Crystal & Space group & Theory & Electronic density of states at the Fermi level N(E_F) [per eV per atom] \\
\hline
Ti2MnNiPd2Al2 & P-4m2, #115 & r2SCAN meta-GGA & 0.46 \\